{"compound": "Ga5 Ni2 Y1", "space_group": "Immm", "method": "r2SCAN", "300 K resistivity of 8-nm-wide square nanowires calculated with the r²SCAN functional [micro-ohm cm]": 30.8}
{"compound": "Cs3Au4", "space_group": "Immm", "method": "r2SCAN", "bulk modulus B [GPa]": 20}
{"compound": "O7 Pb2 Sb2", "space_group": "Ima2", "method": "r²SCANh", "high-frequency dielectric constant ε∞": 4.70, "frequency of the softest optical mode at the Brillouin-zone center [1/cm]": 45, "max. Gamma-point phonon frequency (incl. LO/TO splitting) [1/cm]": 781}
{"compound": "MnPd4Au3", "space_group": "I4/mmm", "system": "(112) surface", "method": "r2SCAN", "surface formation energy [J/m^2]": 1.48}